Within ωB97X-D3(BJ), the transition state of the gas-phase ligand exchange NiH(tmeda)Cl + BH3 → NiH2(tmeda) + BH2Cl (triplet path, step 1 of 2; tmeda: tetramethylethylenediamine) is found to have a Ni–Cl distance (bond broken in the reaction) of 2.25 angstrom, a Mayer bond order (MBO) of the Ni–Cl bond cleaved during the reaction of 0.74, a B–H distance (bond broken in the reaction) of 1.19 angstrom, a Mayer bond order (MBO) of the B–H bond cleaved during the reaction of 0.96, a r_Ni–H (bond formed during the reaction) of 2.56 angstrom and a Ni-H Mayer bond order (bond formed by the reaction) of 0.00.